First-principles data

| Crystal | Case | Theory | Remark | Excess normal force per unit width per face along the 5.31 Å cell edge (positive in tension) [N/m] | Excess stress per surface transverse to the 5.31 Å cell edge (positive values tensile) [N/m] | Magnitude of the excess shear stress per face along the 5.31 Å cell edge [N/m] |
|---|---|---|---|---|---|---|
| free-standing (100) slab of tetragonal (P42/nmc) HfO2 with 8 cation layers | indexed using lattice parameters 3.6, 3.6 and 5.2 Å, applied biaxial strain of +3%, nothing adsorbed | r²SCAN+rVV10 | not checked against measurements; the film left that phase as it relaxed, and what it became depends on the search | -6.99 | 10.54 | 0.03 |